According to DFT-r2SCAN, the (1 1 0) surface of PtIr3 (No. 123) (7.7 Å thick layer) has a density of states within about 0.2 eV of the Fermi level of 1.262 states/eV per atom.

At the r²SCAN+SOC level, the (1 1 0) surface of PdRuYLa (No. 216) (4.9 Å thick layer) shows a density of states within about 0.2 eV of the Fermi level of 0.568 states/eV per atom.

At the DFT-PBEsol level, the (0 1 0) surface of Pt2B (No. 70) (10.7 Å thick layer) shows a density of states within about 0.2 eV of the Fermi level of 0.379 states/eV per atom.

According to DFT-PBEsol, Cr3W2V (No. 123) has a density of states within about 0.2 eV of the Fermi level of 0.589 states/eV per atom, a shear modulus (Hill average) of 118.5 GPa, a Young's modulus (Hill average) of 311.6 GPa, an elastic constant C11 of 508.1 GPa, an elastic constant C12 of 168.6 GPa and an elastic constant C13 of 162.4 GPa.

According to WC, the (1 1 0) surface of InAgCa2 (No. 51) (9.1 Å thick layer) has a density of states within about 0.2 eV of the Fermi level of 0.737 states/eV per atom.

At the DFT-r2SCAN level, the (1 1 0) surface of GaCoSc2 (No. 225) (4.5 Å thick layer) (remark: not the ground state) shows a density of states within about 0.2 eV of the Fermi level of 0.761 states/eV per atom and a largest spin moment on one atom of 0.505 μB.

At the DFT-HSE06 level, the (1 0 0) surface of Cu2LaP2 (No. 129) (8.4 Å thick layer) shows a density of states within about 0.2 eV of the Fermi level of 0.116 states/eV per atom.

At the DFT-r2SCAN level, the (1 0 0) surface of Sn2Ag2La (No. 139) (9.0 Å thick layer) (remark: doubtful) shows a density of states within about 0.2 eV of the Fermi level of 0.540 states/eV per atom.

According to DFT-r2SCAN, the (1 0 0) surface of SnAg3La4 (No. 139) (5.4 Å thick layer) has a density of states within about 0.2 eV of the Fermi level of 1.285 states/eV per atom.

According to DFT-PBEsol, the (11-20) surface of hcp gold (No. 194) (4.3 Å thick layer) (remark: doubtful) has a density of states within about 0.2 eV of the Fermi level of 0.374 states/eV per atom.

According to DFT-r2SCAN, SnScO2 (No. 166) has a density of states within about 0.2 eV of the Fermi level of 0.098 states/eV per atom.

According to DFT-r2SCAN, the (010) surface of ZrRhAs (Pnma) (7.8 Å film) has a density of states within about 0.2 eV of the Fermi level of 0.531 states/eV per atom.